{"formula": "adsorbed Ir monomer on Cu(111) stretched biaxially by 3%", "xc": "RPBE", "remark": "not checked against measurements; functionals disagree on its spin", "hopping diffusion barrier E_hop along the lowest-barrier direction [eV]": 0.081}